MgNi2Ga in P63/mmc was studied in DFT (PBEsol), where its lowest ω_opt(Γ) (< 0 if imaginary) equals 92.83 cm^-1, its phonon-limited basal-plane resistivity at room temperature equals 8.390 micro-ohm cm, its phonon resistivity ρph parallel to c at room temperature equals 15.94 micro-ohm cm, its λep equals 0.292 and its electronic mean free path at room temperature equals 10.11 nm. Within DFT (r2SCAN), monoclinic MgWS4 in P2/c is found to have a lowest ω_opt(Γ) (< 0 if imaginary) of 40.08 cm^-1.